Simulation summary

SiH3N(C(CH3)(NCH3))(CH3) on CoSi2(110) with mixed Co–Si termination by r2SCAN+rVV10//rev-vdW-DF2 (remark: the same calculation in rev-vdW-DF2 missed its lab check on binding energies; some starts fell apart, so it may be short-lived) => harmonic free energy of adsorption at 10 Pa (200 °C) 0.35 eV, harmonic free energy of adsorption at 10 Pa (300 °C) 0.67 eV, harmonic free energy of adsorption at 10 Pa (400 °C) 0.98 eV
CO2 adsorbed on α-cristobalite SiO2(101) with 4.9 F per nm², intact molecule, surface coverage 0.61 nm^-2 by RPBE-D3//r2SCAN+rVV10 (remark: not checked against measurements) => adsorption energy (negative if bound) -0.19 eV
a-InGaZnO (In:Ga:Zn = 5:1:6), In atom (neighbours O at 2.08, 2.08, 2.11, 2.12 and 2.25 Å; nearest metal Zn at 3.07 Å; 2.55 Å from the defect) at interstitial H (charge +1; as a hydroxyl; nearest metals In at 2.5 Å, In at 2.6 Å, In at 2.7 Å, Ga at 2.7 Å and Zn at 3.0 Å) by r2SCAN ΔSCF (remark: not checked against measurements; a learned potential made the glass; without the cell's charged background, about 0.2 eV higher per unit of positive charge) => core-level In 3d binding-energy shift (relative to its element's mean in the defect-free film) 0.31 eV
clean Cu2O(111), Si atom (bonded to 2 N and 2 C) of intact adsorbed SiMe2(NMe2)2, θ = 0.81 nm⁻² by PBEsol ΔSCF on r2SCAN+rVV10 geometries (remark: not checked against measurements; another termination may be more stable; the surface is metastable, as it has a lower form) => core-level Si 2p3/2 binding-energy shift (relative to Si bonded to 2 N and 2 C in gaseous SiMe2(NMe2)2) 0.66 eV
a-InGaZnO4 (6.9 OH/nm²), band of the O-H stretch of hydrogen-bonded OH bonded to Ga and In (one mode per cell) at the reacting site after the step O-GaMe2* + H2O → O-GaMe(OH)* + CH4 (earlier: GaMe3 binds at O-H and loses Me as CH4), 1.2 nm² supercell by rev-vdW-DF2 (remark: one small patch, and a learned potential made the glass; the product may have lower forms) => mean length of the stretching bonds 0.992 Å
bare monoclinic HfO2(-111), surface Hf atom (bonded to 6 O, and to F of the adsorbate; 1.3 Å below the adsorbate-free surface's top heavy atom) beside reacted SiMe3F (split into C3H9Si (on O) and F (on Hf)), coverage 0.76 per nm² by r2SCAN ΔSCF on r2SCAN+rVV10 geometries (remark: its lab check passed, but had no case like this; its calibration, in a metal, may not carry over; other products may be lower; less sure for a transition metal in a compound) => core-level Hf 4f7/2 binding energy (from the vacuum level of the adsorbate-free surface, calibrated to one measured line) 21.66 eV
interstitial H in amorphous In-Ga-Sn-Zn oxide (In:Ga:Sn:Zn = 2:1:1:2), mean over 3 sites with 1 In + 1 Zn around the site by HSE06 (remark: a learned potential made the glass; not checked against measurements; in r2SCAN it would probably ionise first at some sites) => lowest single-hop barrier (charge -1, H moves among the metals) 0.80 eV
initially bare Si(100), with buckled dimers (p(2×2)), after adding 13.5 F per nm², one impact of a neutral 25 eV Ne atom, incident along the normal, on a line that passes 0.72 Å from F 1.0 Å above the top and 1.81 Å from Si 0.2 Å below the top, slab at 0 K, depths below the host's highest atom, negative above it by r2SCAN molecular dynamics (remark: one trajectory, not a mean) => kinetic energy of the slab (at 188.3 fs) 9.72 eV, kinetic energy of the slab (at 482.3 fs) 7.53 eV
2H-aluminium nitride, pair made of a germanium-on-aluminum substitution and a lithium-on-aluminum substitution, charge +1, spin 1, about C1 symmetry, nucleus: Ge with 4 N at 1.82 to 1.89 Å, part of the defect, 5.01 Å from the atom with the most spin by r2SCAN on HSE06 geometries (remark: the ground state is unsure; the isotropic part lacks core polarization) => isotropic ⁷³Ge hyperfine coupling a 0.52 MHz, axial ⁷³Ge hyperfine coupling b (A∥ = a + 2b) -0.04 MHz
adsorbate-free InP(001) in the 2×4 mixed-dimer structure, neutral O atom on P's site, surface cell area 2.77 nm² by HSE06-D3(BJ)//r2SCAN+rVV10 (remark: r2SCAN+rVV10 missed its lab check; includes a rearrangement of the surface) => segregation energy from the seventh atomic layer to the top atomic layer (negative if favourable) -0.70 eV
elementary step Al(CH3CH(CH2)CH3)2(Me-amd)* → Al(CH3CH(CH2)CH3)(Me-amd)* + CH3CH(CH2)CH3* over RuAl(110) with mixed Al/Ru termination, Me-amd: N,N'-dimethylacetamidinate by rev-vdW-DF2 (remark: this method puts whole depositions too far uphill) => reaction energy (each species adsorbed separately) -0.46 eV
nickel disilicide in Fm-3m, no. 225, manganese-on-silicon substitution by r2SCAN => Bader charge of Mn 0.76 e, magnetic moment of Mn 3.69 μB, relaxation volume -0.7 Å³, shortest Mn-Ni distance 2.45 Å, shortest Mn-Si distance 2.64 Å
a-InGaZnO (In:Ga:Zn = 3:1:1), Ga atom (with a share of the trapped electrons; neighbours O at 1.93, 1.94 and 2.00 Å; nearest metal In at 2.66 Å; 2.24 Å from the defect) at an O vacancy holding one H (charge -1; as H on metal; the missing O was bonded to 2 In and 1 Ga; nearest metals In at 2.0 Å, Ga at 2.2 Å, In at 2.3 Å, In at 3.4 Å and Ga at 3.6 Å) by LAK ΔSCF on r2SCAN geometries (remark: not checked against measurements; a learned potential made the glass; metals trap two of the electrons, and in HSE06 such forms are almost never as stable as charge +1; without the cell's charged background, about 0.2 eV higher per unit of positive charge) => core-level Ga 2p binding-energy shift (relative to its element's mean in the defect-free film) 0.07 eV
reaction Al(C2H5)2(Cp)* → Al(C2H5)2* + (Cp)* on Al-terminated Ni2Al3(10-11) by harmonic transition-state theory on RPBE//rev-vdW-DF2 (remark: the barrier may be too low, as DFT didn't follow the whole path) => log10 of the backward rate constant in s⁻¹ (300 °C, per site at unit coverages) 3.3, log10 of the reaction probability per collision from the gas (300 °C) -6.2
Ir(CH2CHCH2)3(ads) → Ir(CH2CHCH2)2(CH2CCH2)(ads) + H(ads) on Ir(211) at a CO precoverage of 7.7 nm⁻², 1.82 nm² surface supercell by rev-vdW-DF2 (remark: this method missed its lab check on clean surfaces' barriers) => activation barrier from the adsorbed reactant 0.91 eV, energy of the transition state less that on the clean surface, both relative to the gas 2.70 eV
hafnium zirconate in Pc, no. 7, pair made of a lanthanum-on-hafnium substitution and a tantalum-on-hafnium substitution, polar orthorhombic phase, Hf and Zr in alternate (001) planes, charge +1, spin 1/2, about C1 symmetry, nucleus: Zr with 7 O at 2.03 to 2.29 Å, 4.03 Å from the atom with the most spin by HSE06 (remark: a lower, rearranged state exists) => quadrupole coupling eQVzz/h of ⁹¹Zr 24.3 MHz, field-gradient asymmetry η 0.50, net spin on the atom (in its Voronoi cell) 0.008 electrons, net s spin on the atom (in its PAW sphere) 0.002 electrons, net p spin on the atom (in its PAW sphere) 0.003 electrons, net d spin on the atom (in its PAW sphere) 0.002 electrons